## cubic Sr3Sc2Si3O12 (space group Ia-3d, No. 230)
DFT (r2SCAN) results
density: 4.23 g/cm³
decomposition energy (negative if stable): 4 meV atom⁻¹
atomisation energy per atom: 6.49 eV atom⁻¹

## tetragonal GeVO4 (space group I4_1md, No. 109)
DFT (PBE) results
formation energy: -1.9 eV atom⁻¹

## orthorhombic CeIr2B2 (space group Fddd, No. 70)
DFT (r2SCAN) results
density: 12.05 g/cm³
decomposition energy (negative if stable): -69 meV atom⁻¹
atomisation energy per atom: 6.95 eV atom⁻¹

## cubic MgCoCr4O8 (space group F-43m, No. 216)
r2SCAN+U results
net magnetic moment μ: 0.2 μB per atom